When GaAl7Sb8 (space group P3m1) is calculated with r2SCAN, the net moment is 0.00 μB/atom. We ran HSE06 on MnBiAgTeO6 (space group P2_1) and found that its calculated band gap is 3.19 eV. When Nb2BC (space group Cmcm) is calculated with r2SCAN+rVV10, the calculated band gap is 0.00 eV. We ran HSE06 on Ta6HfMg3O20 (space group P2/c) and found that its net moment is 0.00 μB/atom. When Fe2Sr3O6 (space group R-3c) is calculated with r2SCAN+U, the volume is 13.4 Å³/atom. We ran r2SCAN on BiPt8La3 (space group R3m) and found that its calculated band gap is 0.00 eV. When ScK3As2 (space group Ibam) is calculated with HSE06, the calculated least direct gap is 1.54 eV and the calculated band gap with spin-orbit coupling is 1.53 eV. We ran r2SCAN, with HSE06's ε∞ on GdBO3 (space group Pnma) and found that its highest vibration at Γ, with the longitudinal shift is 1441 cm⁻¹. When the (010) surface of CsBa2AgHg2Te2Se2F2 (space group Cm) is calculated with r2SCAN+rVV10, the surface energy is 0.33 J/m2. We ran r2SCAN+rVV10 on Be2Hf (space group P6/mmm) and found that its volume is 13.0 Å³/atom. When the PtMnB (150) surface (space group Cmcm) is calculated with r2SCAN, the surface energy is 1.82 J/m2. We ran r2SCAN+rVV10 on Al3SbTe3 (space group R3m) and found that its bulk modulus is 41 GPa. We ran r2SCAN+U on NiHfB2O6 (space group R-3) and found that its density is 6.09 g/cm³ and its energy above competing phases is 0 meV/atom. When CsPt2Te3 (space group Pmmn) is calculated with r2SCAN+rVV10, the net moment is 0.00 μB/atom. We ran r2SCAN on Ba2WRe2O12 (space group P-1) and found that its shear modulus is 13 GPa and its Young's modulus is 34 GPa. When the Y6N2H4As5 (001) surface (space group C2/m) is calculated with r2SCAN+D4, the work function is 1.46 eV.